Computed values

[HSE06 + transition-state theory with r2SCAN prefactors] H interstitial in 1:1:4 (In:Ga:Zn) amorphous In-Ga-Zn oxide (remark: a learned potential made the glass; the activation energy is too high, to judge by measurements): standard deviation over samples of the activation energy of the defect's diffusivity at charge +1, 100 to 400 °C = 0.13 eV
[HSE06 + transition-state theory with r2SCAN prefactors] V_O in a-In-Zn-O (In:Zn = 1:5) (remark: a learned potential made the glass; not checked against measurements): standard deviation over samples of the activation energy of the defect's diffusivity at charge +2, 100 to 400 °C = 0.26 eV
[r2SCAN + transition-state theory] interstitial H in amorphous Ga-Zn-O with an Ga/Zn atomic ratio of 1/1 (remark: a learned potential made the glass; the activation energy is too high, to judge by measurements): standard deviation over samples of the activation energy of the defect's diffusivity at charge +1, 100 to 400 °C = 0.11 eV
[DD-PBE0 + transition-state theory with r2SCAN prefactors] missing oxygen atom in the amorphous In2O3 network (remark: a learned potential made the glass; not checked against measurements): standard deviation over samples of the activation energy of the defect's diffusivity at charge +2, 100 to 400 °C = 0.26 eV
[r2SCAN + transition-state theory] O-site vacancy in amorphous quaternary In–Ga–Zn–O, In:Ga:Zn = 1:4:1 (remark: a learned potential made the glass; not checked against measurements): standard deviation over samples of the activation energy of the defect's diffusivity at charge +2, 100 to 400 °C = 0.37 eV
[DD-PBE0 + transition-state theory with r2SCAN prefactors] O-site vacancy in amorphous quaternary In–Ga–Zn–O, In:Ga:Zn = 2:1:3 (remark: a learned potential made the glass; not checked against measurements): standard deviation over samples of the activation energy of the defect's diffusivity at charge +2, 100 to 400 °C = 0.27 eV
[DD-PBE0 + transition-state theory with r2SCAN prefactors] O-site vacancy in amorphous quaternary In–Ga–Zn–O, In:Ga:Zn = 5:1:3 (remark: a learned potential made the glass; not checked against measurements): standard deviation over samples of the activation energy of the defect's diffusivity at charge +2, 100 to 400 °C = 0.23 eV